Calculated properties

Task: estimate the RPBE//rev-vdW-DF2 result for the reaction Al(EtCp)* → Al* + (EtCp)* on Al-terminated NiAl(100) (remark: an adsorbate's ring lies on the surface, and has nearly left its metal; the barrier may be far too high, as the path may not begin at the reactant's lowest pose).
Answer: activation barrier from the adsorbed reactant 0.02 eV

Q: What does RPBE//rev-vdW-DF2 give for H loss from adsorbed SiH2Cl2 to give SiHCl2* and H* on the Ni/Si termination of NiSi(111) after preadsorption of 8.6 CO/nm² (1.16 nm² cell) (remark: the surface itself rearranges; the barrier may be too high, as the path starts above the reactants' lowest state; the reactant is unbound in this method, so this means little)?
A: The activation barrier from the adsorbed reactant is 1.94 eV.

Task: estimate the r²SCAN+rVV10//rev-vdW-DF2 result for Ir(acac)3* → Ir(CH3C(O)CC(CH3)O)(acac)2* + H* on CH3-modified Ir(111) (CH3 coverage 3.7 nm⁻²) (1.61 nm² cell, acac: acetylacetonate) (remark: the same calculation in rev-vdW-DF2 missed its lab check on clean surfaces' barriers).
Answer: activation barrier from the adsorbed reactant 0.42 eV and energy of the transition state less that on the clean surface, both relative to the gas 0.62 eV

Task: estimate the r²SCAN+rVV10//rev-vdW-DF2 result for Al(C2H5)2(Cp)(ads) → Al(C2H5)2(ads) + Cp(ads) on RuAl(110) with Al/Ru termination (remark: the same calculation in rev-vdW-DF2 missed its lab check; an adsorbate's ring lies on the surface, and has nearly left its metal; the slab's lower magnetic state isn't used).
Answer: activation barrier from the adsorbed reactant 0.29 eV